Computed values

[r²SCAN+SOC] SrTiSn3 in P63/mmc: density of states within about 0.2 eV of the Fermi energy = 0.557 states/eV per atom
[HSE03] Au3In2Sn in P21/m, (010) surface, 3.8 Å film (remark: doubtful): density of states within about 0.2 eV of the Fermi energy = 0.439 states/eV per atom
[LDA] MnSnSe4 in P2/m, 2D sheet, 1 monolayer: density of states within about 0.2 eV of the Fermi energy = 0.292 states/eV per atom, spin polarization around the Fermi energy = -9.35 %, largest atomic spin magnetic moment = 2.885 μB
[r2SCAN] Pd6Au5Ag(001) slab in P2/m, 20.6 Å thin film: density of states within about 0.2 eV of the Fermi energy = 0.584 states/eV per atom
[LDA (VWN)] YHfSb(001) slab in P4/nmm, 8.1 Å thin film (remark: doubtful): density of states within about 0.2 eV of the Fermi energy = 0.807 states/eV per atom
[PBEsol+SOC] MgEr2 in I4/mmm, (001) surface, 6.6 Å film: density of states within about 0.2 eV of the Fermi energy = 5.298 states/eV per atom, largest atomic spin magnetic moment = 2.171 μB, maximum magnitude of the site-projected orbital moment = 3.251 μB
[PBEsol] Ag2SnSe3(010) slab in Imm2, 12.6 Å thin film: density of states within about 0.2 eV of the Fermi energy = 0.084 states/eV per atom
[r²SCAN+SOC] CaRhBi(010) slab in Pnma, 9.3 Å thin film: density of states within about 0.2 eV of the Fermi energy = 0.699 states/eV per atom
[HSE06] ZrCu2Zn in Fm-3m: density of states within about 0.2 eV of the Fermi energy = 0.240 states/eV per atom, mean carrier speed at the Fermi energy = 6.858 10⁵ m/s
[r²SCAN+D3(BJ)-ATM] SrPt2Ge in P63/mmc: density of states within about 0.2 eV of the Fermi energy = 0.453 states/eV per atom
[PBEsol] Ti10Sn7(11-20) slab in P-31m, 8.1 Å thin film: density of states within about 0.2 eV of the Fermi energy = 1.206 states/eV per atom
[HISS] Sc5Co4Cu in P4/mmm: density of states within about 0.2 eV of the Fermi energy = 0.241 states/eV per atom
[HSE06] VRh2Ga in I4/mmm: density of states within about 0.2 eV of the Fermi energy = 0.300 states/eV per atom, spin polarization around the Fermi energy = 15.25 %, largest atomic spin magnetic moment = 1.313 μB
[PBEsol+SOC] RhNi3(0001) slab in P63/mmc, 4.1 Å thin film: density of states within about 0.2 eV of the Fermi energy = 1.614 states/eV per atom, largest atomic spin magnetic moment = 0.908 μB, maximum magnitude of the site-projected orbital moment = 0.059 μB
[PBEsol] Pu2Ni2Sn in P4/mbm (remark: not the ground state): density of states within about 0.2 eV of the Fermi energy = 3.093 states/eV per atom, spin polarization around the Fermi energy = 83.21 %, largest atomic spin magnetic moment = 4.632 μB
[HSE03] Y2HfGa2, (100) thin film, about 14 Å thick, orientation given in the ordered crystal's axes, with aluminum in place of the outermost gallium: density of states within about 0.2 eV of the Fermi energy = 0.921 states/eV per atom
[r²SCAN+rVV10] Hf3Cr2N5 in I4/mmm: density of states within about 0.2 eV of the Fermi energy = 0.302 states/eV per atom, spin polarization around the Fermi energy = 28.34 %, largest atomic spin magnetic moment = 2.860 μB
[HSE06] PtNiCu2Al6 in Cm: density of states within about 0.2 eV of the Fermi energy = 0.159 states/eV per atom
[PBEsol] Ta4CoSi(101) slab in P4/mcc, 7.7 Å thin film: density of states within about 0.2 eV of the Fermi energy = 0.964 states/eV per atom
[LDA] PdZn3(100) slab in I4/mmm, 7.4 Å thin film: density of states within about 0.2 eV of the Fermi energy = 0.292 states/eV per atom
[PBEsol] PtCu2Al2 in P3m1, (11-20) surface, 6.1 Å film: density of states within about 0.2 eV of the Fermi energy = 0.431 states/eV per atom
[LDA] AgCu2Sn4, (10-11) thin film, thickness ≈ 7 Å, indices referred to the ordered cell: density of states within about 0.2 eV of the Fermi energy = 0.392 states/eV per atom
[HISS+SOC] PtB in P-3m1, (11-20) surface, 7.7 Å film: density of states within about 0.2 eV of the Fermi energy = 0.186 states/eV per atom
[r2SCAN] SrMg2Au in Cmcm, (110) surface, 12.3 Å film: density of states within about 0.2 eV of the Fermi energy = 0.698 states/eV per atom